## amorphous InGaO_x (In/Ga = 1/5), O atom (neighbours Ga at 1.88 Å (which has 5 O), Ga at 1.88 Å (5 O), Ga at 1.97 Å (5 O)), defect-free, quenched sample 4, 1 eV broadening, energy scale calibrated to ZnO's measured peak
r2SCAN with a full core hole results
remark: not checked against measurements; a learned potential made the glass
X-ray absorption cross-section σ at O K-edge peak 1 of 2: 1.36 Mb
O K-edge XAS peak cross-section (peak 2 of 2): 0.83 Mb

## RhSi in Pnma, Cr at the Rh position, rich limits set by the pure elements or spontaneous vacancies, ignoring other compounds
PBEsol on r2SCAN geometries results
remark: not checked against measurements
defect formation energy of dissolved Cr, Rh-rich chemical potentials, bulk Cr reference: 1.75 eV
defect formation energy of dissolved Cr, Si-rich chemical potentials, bulk Cr reference: -0.03 eV

## freestanding ZrO2 membrane with (011) faces and 8 cation layers, derived from the polar oIII polymorph (Pca2_1), polar axis c, with 3 × (O replaced by 2 F) on each face per 38 Å² cell
r2SCAN+rVV10 results
remark: not checked against measurements
interplanar spacing of cation planes 7 and 8, indexed from the surface the polarization points toward: 1.710 Å

## (10-14) NiCl2 with one additional NiCl2 unit, reaction Ni(OCH3)* + Cl* → NiCl(OCH3)(g) at the added Ni atom (originally bonded to 4 Cl), 1.44 nm² cell
HSE06-D3(BJ)//r2SCAN+rVV10 results
remark: not checked against measurements
desorption energy (E_des) of the etch product: 1.78 eV

## Hf in P63/mmc, interstitial Ir
RPBE on r2SCAN geometries results
remark: not checked against measurements
E_sol(Ir) vs. bulk Ir: 0.97 eV

## elementary step SiH2CH3* → CH3* + SiH2* over (Ni,Si)-terminated NiSi(010) indexed with b < a < c
harmonic transition-state theory on RPBE//rev-vdW-DF2 results
remark: a bond is so stretched that an adsorbate may be little more than its pieces
200 °C forward rate constant, log10(k/s⁻¹): 2.1
300 °C forward rate constant, log10(k/s⁻¹): 4.0
400 °C forward rate constant, log10(k/s⁻¹): 5.3

## B1 PbSe, W at the Pb position
G0W0 from r2SCAN + r2SCAN+rVV10 relaxation energies results
remark: spin-orbit coupling matters here, and is left out; less sure for a partly filled d or f shell; a charge may not be stable; not converged with the cell's size; not checked against measurements
(4+/3+) CTL above the VBM: 0.48 eV

## amorphous In-Zn oxide (In:Zn = 2:1), O atom (bonded to 3 In and 1 Zn at 1.95 to 2.25 Å), defect-free, quenched sample 7
LAK on r2SCAN geometries results
remark: such values missed their lab check; a learned potential made the glass
oxygen-17 quadrupolar coupling C_Q: -1.76 MHz

## HfN in Fm-3m, randomly placed Mo atoms on Hf sites, 12.0 per 100 lattice sites, or 24% of the Hf sites
PBEsol results
D_calc: 13.0 g/cm3
volume change relative to the perfect crystal with the same number of lattice sites (uncertainty at least 0.5 percentage points): -2.6 %

## AlN, Cr at the Al position, charge -2, spin 5/2, about C3v symmetry, nucleus: Al with 4 N at 1.87 to 1.90 Å, 5.3 Å from the atom with the most spin, mean of 6 alike
HSE06 results
remark: the isotropic part lacks core polarization
a_iso(²⁷Al): 1.30 MHz
b(²⁷Al) = (A∥ − A_iso)/2: 0.17 MHz

## CuAl2 in I4/mcm, randomly placed Ir atoms on Cu sites, 2.9 per 100 lattice sites, or 9% of the Cu sites
LDA on PBEsol geometries results
Fermi-level DOS per atom: 0.34 states/(eV atom)

## reaction of the silicon oxynitride model cluster Si(NH2)2(OH)-OSiH3 with H3PO4 and H3O⁺ in water to break the Si–O bond, 3 further explicit waters, etchant at 1 mol/L, its parts already together, associative path
ωB97M-V/SMD//B3LYP-D4 results
remark: this method missed its lab check; probably overstates the barrier, as another protonated group would leave first
ΔE‡_elec(gas) contribution to ΔG‡ (25 °C): 30.9 kJ/mol
ΔΔG‡_solv (continuum model, 25 °C): 4.7 kJ/mol
ΔZPVE term in ΔG‡ (25 °C): 3.4 kJ/mol
thermal enthalpy contribution to the Gibbs free energy of activation at 25 °C: -4.3 kJ/mol
entropy term (-TΔS) of the free energy barrier at 25 °C: 10.9 kJ/mol

## the reaction AlHI2* → AlHI* + I* on Al-terminated NiAl(100)
r2SCAN+rVV10//rev-vdW-DF2 results
remark: this method puts whole depositions too far uphill
ΔEr (each adsorbed species calculated separately): -0.47 eV

## amorphous InGaO_x (In/Ga = 1/2), O atom (bonded to 1 In and 2 Ga at 1.86 to 2.21 Å), defect-free, quenched sample 7
r2SCAN with semicore states results
remark: such values missed their lab check; a learned potential made the glass
oxygen-17 quadrupolar coupling C_Q: 4.03 MHz

## amorphous In-Ga-Zn oxide (In:Ga:Zn = 2:1:3), O atom (bonded to 4 In at 2.15 to 2.28 Å), defect-free, quenched sample 3
r2SCAN with semicore states results
remark: such values missed their lab check; a learned potential made the glass
oxygen-17 quadrupolar coupling C_Q: 0.92 MHz

## GaN:Sc (P6_3mc, N_Sc = 6.1×10²⁰ cm⁻³, substitutional on 1.39% of the Ga sublattice), periodic array of neutral dopants, at the undoped r2SCAN lattice, no spin-orbit coupling
r2SCAN results
remark: not checked against measurements
number of mobile carriers per dopant in the bands of the host: 0.00